compound	space group	case	theory	remark	result
monoclinic Ca5ZnO6(010) slab	#12	d_slab = 10.0 Å	HISS	-	calculated direct band gap 3.684 eV
monoclinic V2Al3	#12	neutral Al-on-vanadium antisite defect (Al_V), supercell of 30 atoms	r²SCAN	-	density of states within about 0.4 eV of the Fermi energy 0.440 states/eV per atom
BeZn2Te3	P3m1	-	GGA-PBEsol	-	ΔE_f -0.36 eV per atom
B2 ScPt(110) slab	-	d_slab = 6.9 Å	rev-vdW-DF2	doubtful: it includes the strain energy of another functional's geometry	surface energy 1.44 J m-2